osmium (P6_3/mmc, hexagonal), vacancy-mediated Ga diffusion, on Os's site, paired with a vacancy of Os; r2SCAN meta-GGA; Bader charge of Ga in the lowest-energy configuration 0.61 e; local magnetic moment on Ga in the most stable configuration 0 Bohr magnetons; relaxation volume Ω_rel of the lowest-energy state -3.5 Å3; minimum Ga-Os distance in the ground state 2.65 Å
clean (10-10) surface of GaN, Ga atom (in CH3Ga; bonded to C, and to 2 N and Ga of the surface) of reacted GaMe3 (split into CH3Ga (on Ga and N) and 2 × CH3 (on Ga)), coverage 1.01 per nm²; r2SCAN on r2SCAN+rVV10 geometries (remark: other products may be lower); Q_Bader of Ga (ground state) 1.40 e; Bader charge on core-ionised Ga, counting the hole's positive charge 1.62 e; adsorbate's uptake of Bader electrons in response to core ionisation (overstates the charge transfer) 0.46
Ga at an Zr site in a-ZrB2, mean over sites; r2SCAN meta-GGA (remark: a learned potential made the glass); Bader charge on the Ga atom 0.26 e; V_Bader(Ga) 14.9 Å3; magnetic moment of Ga 0 Bohr magnetons; first-neighbour distance of the Ga atom 2.26 Å
β-gallium oxide, Li–C complex (Li_{i}–C_{O}), charge +1, on the O site with 3 Ga at 1.84 to 1.94 Å, atom: Ga with 3 O at 1.82 to 1.93 Å, 1 C at 1.93 Å and 1 Li at 2.47 Å, 1.9 Å from the defect; r2SCAN meta-GGA; QTAIM atomic charge of Ga in the ground state 1.66 e; shift in the QTAIM atomic charge of Ga from its value in the defect-free crystal -0.25 e
β-Si3N4(10-10) (4.5 NH2/nm², 4.5 NH/nm²), Ga atom (bonded to 3 C, and to N of the surface) of intact adsorbed GaMe3, coverage 0.76 per nm²; r2SCAN on r2SCAN+rVV10 geometries; Q_Bader of Ga (ground state) 1.32 e; Bader charge on core-ionised Ga, counting the hole's positive charge 1.59 e; adsorbate's uptake of Bader electrons in response to core ionisation (overstates the charge transfer) 0.17
cubic gallium arsenide, Si–Si complex (Si_{As}–Si_{As}), charge 0; r2SCAN meta-GGA (remark: the ground state's spin is unsure); Bader effective charge of an individual Ga atom at a distance of 1.5 Å from the defect center 0.37 e; mean Bader charge per atom for 4 Ga atoms lying 3.1 Å from the defect center 0.49 e; mean Bader charge per atom for 3 As atoms lying 3.5 Å from the defect center -0.66 e; mean Bader charge per atom for 2 Ga atoms lying 4.2 Å from the defect center 0.50 e; mean Bader charge per atom for 2 As atoms lying 4.5 Å from the defect center -0.66 e; Bader effective charge of an individual As atom at a distance of 5.3 Å from the defect center -0.65 e
niobium nitride (P-6m2, hexagonal), interstitial Ga atom; r2SCAN meta-GGA; Bader charge on Ga 0.37 e; local magnetic moment on Ga 0 Bohr magnetons; relaxation volume 17.5 Å3; shortest gallium-nitrogen distance 1.87 Å; shortest gallium-niobium distance 2.39 Å
an extra Ga atom in amorphous Y2O3, charge 0, mean over cells' lowest sites; r2SCAN meta-GGA (remark: a learned potential made the glass); Bader charge on the Ga atom 0.13 e; net spin magnetization 1 Bohr magnetons
TiB2 (P6/mmm), Ga on Ti's site; r2SCAN meta-GGA; Bader charge on Ga 1.22 e; local magnetic moment on Ga 0 Bohr magnetons; relaxation volume 1.0 Å3; shortest gallium-boron distance 2.39 Å; shortest gallium-titanium distance 3.01 Å
cubic gallium phosphide, O–O complex (O_{P}–O_{P}), charge -2, atom: Ga with 2 O at 1.97 to 1.99 Å and 2 P at 2.40 to 2.43 Å, 2.0 Å from the defect; r2SCAN meta-GGA; QTAIM atomic charge of Ga in the ground state 1.24 e; shift in the QTAIM atomic charge of Ga from its value in the defect-free crystal 0.44 e